r2SCAN meta-GGA run on 4H-silicon carbide, C antisite on the Si site neighboring a C interstitial, 4H, q = -1, Cs symmetry finished: minimum C-C bond distance at the defect site = 1.430 Å, total spin moment m_spin = 1 μB